According to r2SCAN+rVV10, monoclinic Tl2Hg2PdCl8 (space group C2/m, monoclinic) has a ρ_calc of 5.87 g/cm³, an energy above the convex hull of competing phases of -16 meV atom⁻¹ and a cohesive energy per atom of 2.59 eV per atom.